When a free-standing (010) film of 4 cation layers cut from polar orthorhombic (Pca21) ZrO2 (polar axis c, with 2 H2O taken up on each face per 27 Å² cell) is calculated with r2SCAN+rVV10 (remark: not checked against measurements; it may have no barrier to the lower form; sensitive to the arrangement of H; only metastable; the k-mesh can miss a band edge), the depth of the bulk conduction band minimum below the mean vacuum level of the two faces is 2.82 eV.
When a free-standing (011) film of 8 cation layers cut from monoclinic (P21/c) Hf0.5Zr0.5O2 (Hf and Zr in alternate planes, with 2 × (O replaced by 2 F) on each face per 38 Å² cell) is calculated with one-shot HSE06 on r2SCAN+rVV10 orbitals and geometries (remark: not checked against measurements; the k-mesh can miss a band edge), the depth of the bulk conduction band minimum below the mean vacuum level of the two faces is 4.94 eV.
We ran HSE06 on r2SCAN+rVV10 geometries on an unsupported (011) nanosheet comprising 8 cationic layers of m-HfO$_{2}$ (P21/c) (surface substitution 3 O → 2 N, coverage 1 per 37 Å² on each side) (remark: not checked against measurements; the k-mesh can miss a band edge) and found that its depth of the bulk conduction band minimum below the mean vacuum level of the two faces is 0.91 eV.